## SiCl₃* → SiCl₂* + Cl* on O-precovered, Si-terminated NiSi₂(111) (7.8 O/nm²), slab area 1.15 × 10⁻¹⁴ cm² per cell
rev-vdW-DF2 results
remark: this method missed its lab check on clean surfaces' barriers; the layer has a lower arrangement that the search missed; the surface itself rearranges; counts from the reactant's rearranged layer; the search may have missed a lower arrangement of the layer; may include a further rebuilding of the surface
energy of the transition state less that on the clean surface, both relative to the gas: 0.00 eV

## SiHCl₃* → SiCl₃* + H* over Si-terminated NbSi₂(101̄2) in the presence of 3.9 CH₃O per nm², slab area 1.53 × 10⁻¹⁴ cm² per cell
rev-vdW-DF2 results
remark: this method missed its lab check on clean surfaces' barriers; the saddle is mainly another motion than the bond's breaking; the clean surface's value is doubtful
energy of the transition state less that on the clean surface, both relative to the gas: -0.01 eV

## step Mo((CH₃)₃CN)2(N(CH₃)₂)2* ⟶ Mo((CH₃)₃CN)(N(CH₃)₂)2* + (CH₃)₃CN* over Mo(321) bearing 5.4 × 10¹⁴ CO cm⁻², slab area 1.67 × 10⁻¹⁴ cm² per cell
rev-vdW-DF2 results
remark: this method missed its lab check on clean surfaces' barriers; the barrier may be far too high, as the path may not begin at the reactant's lowest pose; the layer rearranges into a higher form than its reference, and a lower one may exist; the clean surface's value is doubtful
energy of the transition state less that on the clean surface, both relative to the gas: 1.73 eV

## reaction Rh(C2H4)2(acac)* → Rh(C2H4)2* + acac* on Rh(211) precovered with 11.2 B per nm², 1.78 nm² cell, acac: acetylacetonate
optB88-vdW//rev-vdW-DF2 results
remark: the same calculation in rev-vdW-DF2 missed its lab check on clean surfaces' barriers; it binds differently on the clean surface
energy of the transition state less that on the clean surface, both relative to the gas: 0.02 eV

## reaction Ti(CH3)2Cp2* → Ti(cyclo[CCHCHCHCH])(CH3)2(Cp)* + H* on Si-terminated C54-TiSi2(111) precovered with 7.7 CH3 per nm², slab area 1.82 × 10⁻¹⁴ cm² per cell
rev-vdW-DF2 results
remark: this method missed its lab check on clean surfaces' barriers; the surface itself rearranges; the clean surface was searched harder than the layer
energy of the transition state less that on the clean surface, both relative to the gas: 1.83 eV

## surface reaction Si₂Cl₆* → SiCl₂SiCl₃* + Cl* over Si-terminated Mo₃Si(110) with a preadsorbed Cl density of 7.4 per nm², slab area 1.35 × 10⁻¹⁴ cm² per cell
r2SCAN+rVV10//rev-vdW-DF2 results
remark: the same calculation in rev-vdW-DF2 missed its lab check on clean surfaces' barriers; the barrier may be too high, as the path starts above the reactants' lowest state; the layer rearranges into a higher form than its reference, and a lower one may exist; it binds differently on the clean surface; the clean surface's value is doubtful
energy of the transition state less that on the clean surface, both relative to the gas: 2.50 eV

## reaction Ir(MeCp)(cod)* + O* → Ir(cyclo[CCH2CH2CHCHCH2CH2CH])(MeCp)* + OH* on Ir(211) precovered with 7.7 O per nm², 1.82 nm² cell, cod: 1,5-cyclooctadiene
r2SCAN+rVV10//rev-vdW-DF2 results
remark: the same calculation in rev-vdW-DF2 missed its lab check on clean surfaces' barriers; it binds differently on the clean surface; the clean surface's cell may differ in width
energy of the transition state less that on the clean surface, both relative to the gas: 3.57 eV

## the reaction Ru(acac)2(CO)2* → Ru(acac)(CO)2* + acac* on Al-terminated RuAl(100) precovered with 11.2 H per nm², 1.61 nm² cell, acac: acetylacetonate
rev-vdW-DF2 results
remark: this method missed its lab check on clean surfaces' barriers; the clean surface was searched harder than the layer; the saddle is mainly another motion than the bond's breaking; it binds differently on the clean surface
energy of the transition state less that on the clean surface, both relative to the gas: -0.98 eV

## cleavage of SiH₃Cl* into SiH₃* and Cl* on NiSi(111) with Ni/Si termination and 6.9 preadsorbed Cl per nm², slab area 1.16 × 10⁻¹⁴ cm² per cell
RPBE//rev-vdW-DF2 results
remark: the surface itself rearranges; the layer rearranges into a higher form than its reference, and a lower one may exist; the clean surface was searched harder than the layer; DFT didn't follow the whole path; it binds differently on the clean surface
energy of the transition state less that on the clean surface, both relative to the gas: 1.67 eV

## reaction Ru(acac)2(CO)2* + O* → Ru(acac)(CO)2* + CH3C(O)2CHC(CH3)O* on Ru(0001) precovered with 5.0 O per nm², 1.59 nm² cell, acac: acetylacetonate
rev-vdW-DF2 results
remark: this method missed its lab check on clean surfaces' barriers; a lower path, on which other bonds change too, may exist; only an estimate, as no saddle converged; the clean surface's cell may differ in width; the clean surface's value is doubtful
energy of the transition state less that on the clean surface, both relative to the gas: 1.15 eV

## reaction Sc(Me-amd)Cp2* → ScCp2* + Me-amd* on Al/Sc-terminated Al3Sc(111) precovered with 2.0 (Cp) per nm², 2.03 nm² cell, Me-amd: N,N'-dimethylacetamidinate
r2SCAN+rVV10//rev-vdW-DF2 results
remark: the same calculation in rev-vdW-DF2 missed its lab check on clean surfaces' barriers; the barrier may be too high, as the path starts above the reactants' lowest state; the layer rearranges into a higher form than its reference, and a lower one may exist; DFT didn't follow the whole path; the clean surface's value is doubtful; it binds differently on the clean surface
energy of the transition state less that on the clean surface, both relative to the gas: 2.75 eV

## the reaction Si2Cl6* → SiCl2SiCl3* + Cl* on Co/Si-terminated CoSi(100) precovered with 1.3 iPr-amd per nm², 1.56 nm² cell, iPr-amd: N,N'-diisopropylacetamidinate
optB88-vdW//rev-vdW-DF2 results
remark: the same calculation in rev-vdW-DF2 missed its lab check on clean surfaces' barriers; the clean surface's cell may differ in width
energy of the transition state less that on the clean surface, both relative to the gas: 0.15 eV

## the reaction WOF4* → WF4* + O* on Si-terminated tetragonal WSi2(112) precovered with 18.5 W per nm², 1.24 nm² cell
rev-vdW-DF2 results
remark: this method missed its lab check on clean surfaces' barriers; the barrier may be too high, as the path starts above the reactants' lowest state; the surface itself rearranges; the layer is metastable; it binds differently on the clean surface; the clean surface's value is doubtful; further bonds break past the saddle
energy of the transition state less that on the clean surface, both relative to the gas: -5.35 eV

## the reaction H2* → 2 H* on Si-terminated IrSi(011) (axes b < a < c) precovered with 8.9 Cl per nm², 1.57 nm² cell
optB88-vdW//rev-vdW-DF2 results
remark: the same calculation in rev-vdW-DF2 missed its lab check on clean surfaces' barriers; it binds differently on the clean surface; the clean surface's value is doubtful
energy of the transition state less that on the clean surface, both relative to the gas: -0.22 eV

## the reaction SiH2I2* → SiH2I* + I* on Si-terminated CoSi2(111) precovered with 1.3 iPr-amd per nm², 1.49 nm² cell, iPr-amd: N,N'-diisopropylacetamidinate
r2SCAN+rVV10//rev-vdW-DF2 results
remark: the same calculation in rev-vdW-DF2 missed its lab check on clean surfaces' barriers; the clean surface's cell may differ in width; it binds differently on the clean surface
energy of the transition state less that on the clean surface, both relative to the gas: -0.02 eV

## reaction SiH3Cl* → SiH3* + Cl* on Si-terminated MnP-type RhSi(011) (axes b < a < c) precovered with 8.8 Cl per nm², slab area 1.58 × 10⁻¹⁴ cm² per cell
optB88-vdW//rev-vdW-DF2 results
remark: the same calculation in rev-vdW-DF2 missed its lab check on clean surfaces' barriers; it binds differently on the clean surface; the clean surface's value is doubtful
energy of the transition state less that on the clean surface, both relative to the gas: 1.78 eV